| Compound | Symmetry | Case | Functional | Result |
|---|---|---|---|---|
| TiPd₅Si₄ | P4/mmm | - | r2SCAN | average volume per atom 14.3 Å^3/atom |
| SrIn₂PbCl₆ | R3 | - | PBEsol | average volume per atom 32.6 Å^3/atom |
| ScAsO₃ | R3m | - | LDA | static εr 9.7 |
| Sn₇C | Pmm2 | +1.5% [001] uniaxial strain | SevenNet-l3i5 (machine-learned potential) | lowest optical-branch frequency at the BZ center (negative for an imaginary mode) 28.58 cm-1 |
| Al2SeS | P2/m | - | GW (G0W0@r²SCAN) | calculated lowest direct band-gap energy E_dir 2.869 eV |
| Al2RuCu | Fm-3m | on the lattice of Ti2RuCu | r2SCAN | mean distance to the closest neighbouring atom 2.652 Å; average of the 8 shortest interatomic distances from the Al site 2.652 Å |
| Ti2AlSi | P4/mmm | - | HSE12 | bulk elastic modulus 143 GPa |
| TaPd₆Sn | P4/mmm | - | WC | density of electronic states g(E) within roughly 0.2 eV on either side of the Fermi level 0.474 states/eV per atom |